| Formula | Space group | Case | Functional | Remark | Result |
|---|---|---|---|---|---|
| tetragonal Ba3SiO5(001) with a Ruddlesden-Popper Ba2ZrS4(001) overlayer | - | - | r²SCAN+rVV10 | - | interfacial work of separation 0.755 J/m2; shortest interatomic distance across the interface 2.39 Å; potential step due to the interface dipole 1.79 eV |
| rhombohedral Sb2Te3(0001) with a hexagonal AlN(11-20) overlayer | - | - | r²SCAN+rVV10 | - | interfacial work of separation 0.467 J/m2; shortest interatomic distance across the interface 2.87 Å; potential step due to the interface dipole 0.447 eV |
| aragonite-type LaBO3(100) with a bcc Mo(110) overlayer | - | - | r²SCAN+rVV10 | - | shortest interatomic distance across the interface 2.15 Å; potential step due to the interface dipole 1.83 eV |
| Fm-3m VN(100) on R-3m RbHoS2(0001) | - | - | r²SCAN+rVV10 with HSE06 band edges | this method failed a lab check: a barrier's change between two metals on one substrate; 4f levels left out | n-type barrier height 2.87 eV; p-type barrier height 0.290 eV |
| scheelite-type SrZnF4(101) with a tetragonal Sn(110) overlayer | - | - | r²SCAN+rVV10 | this method failed a lab check: work of separation | interfacial work of separation 0.502 J/m2 |
| 4H SiC(11-20) on Pcca BiGaO3(010) | - | - | r²SCAN+rVV10 with HSE06 band edges | - | valence band offset (SiC relative to BiGaO3) 1.14 eV; conduction band offset (SiC relative to BiGaO3) 1.34 eV |
| hexagonal CdSe(10-10)/rhombohedral LaCuO2(01-12) junction | - | - | r²SCAN+rVV10 with HSE06 band edges | - | valence band offset (CdSe relative to LaCuO2) 0.283 eV; conduction band offset (CdSe relative to LaCuO2) -2.08 eV |
| AlAs(001) covered by W | - | - | r²SCAN | - | interfacial energy γ 2.15 J/m2 |
| Mo0.25W0.75Te2/In2Se3-oct heterobilayer | - | - | r²SCAN+rVV10 | unreliable, as it has next to no gap | interlayer binding energy 15.7 meV/Å²; interface spacing 3.64 Å; interface dipole barrier -0.336 eV |
| PbWO4(101)/Ru(0001) interface | - | - | r²SCAN+rVV10 | this method failed a lab check: a work of adhesion's change between two substrates | interfacial work of separation 1.01 J/m2; work of adhesion (limited to the metal's work of cohesion) 1.01 J/m2; angle of contact 134 ° |
| fcc Au(111) with a hexagonal LaCu2(0001) overlayer | - | - | r²SCAN+rVV10 | - | interfacial work of separation 2.52 J/m2; shortest interatomic distance across the interface 2.48 Å; contact potential difference (CPD) -0.808 eV |
| hexagonal WSe2(0001)/tetragonal Ba2TiSi2O8(100) junction | - | - | r²SCAN+rVV10 with HSE06 band edges | - | valence band offset (WSe2 relative to Ba2TiSi2O8) 2.73 eV; conduction band offset (WSe2 relative to Ba2TiSi2O8) -1.71 eV |
| tetragonal Ba4As2O(001) with a tetragonal BaHI(001) overlayer | - | - | r²SCAN+rVV10 | - | interfacial work of separation 0.222 J/m2; shortest interatomic distance across the interface 3.67 Å; potential step due to the interface dipole 0.101 eV |
| hexagonal CdSe(10-10)/monoclinic SrSiO3(10-1) junction | - | - | r²SCAN+rVV10 with HSE06 band edges | - | valence band offset (CdSe relative to SrSiO3) 2.23 eV; conduction band offset (CdSe relative to SrSiO3) -2.77 eV |
| cubic CoAl(111) with a cubic TmMg(111) overlayer, lattice match 4 | - | - | r²SCAN+rVV10 | - | interfacial work of separation 3.84 J/m2; shortest interatomic distance across the interface 2.43 Å; contact potential difference (CPD) -1.61 eV |
| cubic SrF2(110)/cubic SiGe(110) junction, lattice match 2 | - | - | r²SCAN+rVV10 with HSE06 band edges | - | valence band offset (SrF2 relative to SiGe) -3.68 eV; conduction band offset (SrF2 relative to SiGe) 4.38 eV |
| tetragonal Ba2ZnN2(110) with a fcc Au(110) overlayer, lattice match 2 | - | - | r²SCAN+rVV10 | this method failed a lab check: work of separation | interfacial work of separation 1.55 J/m2 |
| ZnSe(110) covered by Ho | - | - | r²SCAN | - | interfacial energy γ -4.43 J/m2 |
| cubic ScPt(111) with a monoclinic Ni3Sn4(20-1) overlayer | - | - | r²SCAN+rVV10 | - | interfacial work of separation 2.49 J/m2; shortest interatomic distance across the interface 2.49 Å; contact potential difference (CPD) 0.0685 eV |
| Fm-3m Ag(100) on I4/m Ba2CaWO6(001) | - | - | r²SCAN+rVV10 | this method failed a lab check: work of separation | interfacial work of separation 0.819 J/m2 |
| MnAl3 | I4/mmm | - | r²SCAN | - | net spin moment 0.00 μ_B/atom |
| amorphous SiO2/HfO2 gate stack with 50% Ca–50% Li oxide dipole layer | - | - | r²SCAN | a learned potential made the glass | gate threshold voltage shift -0.984 V; thickness increase 1.45 Å; formation energy E_f per cation (crystalline oxide reference) -0.720 eV |
| a-P0.6Al0.4O2.1 on top of 4H-SiC | - | - | r²SCAN with hybrid band edges | a learned potential made the glass | ΔEv (barrier for holes) 3.00 eV |
| antifluorite Mg2Si(110) with a cubic ZnS(110) overlayer | - | - | r²SCAN+rVV10 | - | interfacial work of separation 0.774 J/m2; shortest interatomic distance across the interface 2.29 Å; potential step due to the interface dipole 0.455 eV |
| I4/mcm Zr2Ni(110) on Fm-3m CaF2(111) | - | - | r²SCAN+rVV10 | this method failed a lab check: work of separation | interfacial work of separation 0.968 J/m2 |
| I41/amd YSi2(001) on F-43m CdS(110) | - | - | r²SCAN+rVV10 with HSE06 band edges | this method failed a lab check: a barrier's change between two metals on one substrate | n-type barrier height 0.124 eV; p-type barrier height 1.99 eV |
| GaN/Al0.3125Ga0.6875N interface (substrate: Al0.5Ga0.5N(10−10)) | - | - | HSE06 + SOC | this method failed a lab check: barrier for holes | valence band offset (GaN relative to Al0.3125Ga0.6875N) 0.281 eV |
| ML WSSe (Se side down) in contact with Zn(10-10) | - | - | r²SCAN+rVV10 | - | shift of the vacuum level caused by the 2D overlayer 0.671 eV |
| Zr2Ga3 | Fdd2 | (100)-oriented surface | r²SCAN | - | E_vac − EF 3.87 eV |
| fcc Pd(111) deposited on orthorhombic BaGeO3(001) | - | - | r²SCAN+rVV10 with HSE06 band edges | this method failed a lab check: a barrier's change between two metals on one substrate | n-type barrier height 2.30 eV; p-type barrier height 3.21 eV |
| rhombohedral BaTiO3(11-20) with a cubic CdS(110) overlayer | - | - | r²SCAN+rVV10 | - | interfacial work of separation 1.15 J/m2; shortest interatomic distance across the interface 2.54 Å; potential step due to the interface dipole 1.00 eV |
| tetragonal Ga2AsP(100) [zincblende (110)]/β-YSF(10-10) junction | - | - | r²SCAN+rVV10 with HSE06 band edges | - | valence band offset (Ga2AsP relative to YSF) 1.54 eV; conduction band offset (Ga2AsP relative to YSF) -0.237 eV |